Simulation summary

DFT (r2SCAN) predicts that Ti3V2Al [Cmmm] has an electronic density of states near the Fermi level (within about 0.4 eV) of 1.475 states/eV per atom, an isotropic shear modulus μ (Hill approximation) of 36.55 GPa, a VRH Young's modulus of 100.5 GPa, a Poisson's ratio (Voigt–Reuss–Hill average) of 0.375, a speed of sound (longitudinal, polycrystalline) of 6.116 km/s and a speed of sound (shear waves, polycrystal) of 2.737 km/s.